Sr2.667Ca0.333SiO in Pnma, random substitutional alloy
functional: r2SCAN+rVV10
mixing enthalpy: 8.4 meV/atom
Ω (regular solution model): 0.142 eV per shared site
mass per unit volume: 3.90 g/cm^3
V/V_Vegard − 1: 0.2 %

MgAl2SiN4 in I-42m, antisite Al on the Si sublattice
functional: HSE
(−1/0) CTL above the VBM: 0.90 eV
(−1/0) CTL below the CBM: 3.58 eV

AgHg2GaS4(001) slab in I-42m, outermost layer a half layer of Hg, subsurface 2 S, from the bulk band edges
functional: HSE
ionization potential: 5.97 eV

SrSnSiS4(001) slab in P21/m, outermost layer Sn, subsurface S
functional: r²SCAN
tensile surface stress τ averaged over in-plane directions: -0.4 N/m

CdSnSbP in Cc, Nb incorporated on the Sn sublattice
functional: r2SCAN+rVV10 with HSE06 band edges
(0/+1) CTL above the VBM: 0.12 eV
(0/+1) CTL below the CBM: 0.46 eV

Sc2NiAl8 in P4/mmm, (113) surface, ending in 2 Al over ScAl
functional: r²SCAN
Al surface-atom displacement along the outward normal, referenced to the slab center: 0.08 Å

Mg7Sn(001) slab in I4/mmm, outermost layer 2 Mg, subsurface 2 Mg and MgSn and, on the other side, outermost layer 2 Mg, subsurface MgSn
functional: r²SCAN
mean surface excess energy per unit area: 0.81 J/m²
isotropic part of the mean tensile surface stress: 1.1 N/m

Ca4Bi0.467Sb1.533O in I4/mmm, random substitutional alloy
functional: HSE
E_c(k ≈ (0, 0, 0.48)) − E_VBM: 1.66 eV

gallium(III) arsenide, Ag incorporated on the Ga sublattice, Δμ at the growth limit of lowest defect ΔH_f
functional: r2SCAN with HSE06 band edges
remark: further charges may be stable
formation energy at the VBM for charge state 0: 1.89 eV
formation energy at the VBM for charge state -1: 2.14 eV
formation energy at the VBM for charge state -2: 2.77 eV

Sc8Se(11-20) slab in P-62m, outermost layer 2 Sc, subsurface Sc
functional: r²SCAN
E_vac − E_F: 3.39 eV

orthorhombic perovskite strontium zirconium oxide in Pnma, Nb incorporated on the Zr sublattice
functional: HSE
(0/+1) CTL above the VBM: 4.22 eV
(0/+1) CTL below the CBM: 1.09 eV
(−1/0) CTL above the VBM: 4.68 eV
(−1/0) CTL below the CBM: 0.63 eV
(−2/−1) CTL above the VBM: 5.14 eV
(−2/−1) CTL below the CBM: 0.17 eV

rutile stannic oxide in P42/mnm, missing O atom complexed with a missing Sn atom
functional: PBE0
remark: the host may rearrange around v_O–v_Sn(+1); v_O–v_Sn can rearrange into a lower defect
(−1/+1) CTL above the VBM: 2.03 eV